In2Ga2PSb3 (P3m1), -2.4% biaxial strain in the (0001) plane by HSE -> strain-induced change in total energy 11.89 meV/atom, mean in-plane stress σ∥ (positive = tensile) -2.837 GPa
hexagonal CdScAu (P-62m, no. 189), using the MgScAu cell parameters by r²SCAN+SOC -> computed E_gap 0.00 eV
orthorhombic CS2 (Cmce, no. 64), P = 2 GPa by QSGW -> computed E_gap 5.18 eV
trigonal Al2B6N5P3 (P3m1, no. 156), uniaxial strain ε = -1% along [1-100] by r²SCAN -> optical transition energy (median) 7.732 eV, strain-induced change in total energy 1.165 meV/atom, axial stress under uniaxial loading (tensile positive) -3.839 GPa